Simulation summary

With r2SCAN+U, we obtain for the (010) surface of Ag2ZnFeF7 (Imma) (ending in half a plane of F over half a plane of AgZn, half a plane of F and 2 F) a perpendicular relaxation of the outermost fluorine atoms away from the slab's central plane of -0.08 Å.